- InGaZnO4 [P2/m], N on O's site next to a vacancy of O, Ga and Zn ordered in rows, charge -1, on the O site with 2 Ga at 1.88 to 2.15 Å and 2 Zn at 1.97 Å and the O site with 2 Ga at 1.90 Å and 2 Zn at 1.99 to 2.34 Å, atom: O with 2 Ga at 1.85 to 2.29 Å and 2 Zn at 1.93 to 2.03 Å, 2.8 Å from the defect: r²SCAN ΔSCF (remark: such values missed their lab check) O 1s binding energy shift with respect to the corresponding site in the pristine bulk -0.88 eV, O 1s core-level binding energy shift relative to the average over O sites in the perfect crystal -0.80 eV, initial-state contribution to the O 1s core-level shift relative to the same site in the perfect crystal -0.82 eV, final-state contribution to the O 1s core-level shift relative to the same site in the perfect crystal -0.06 eV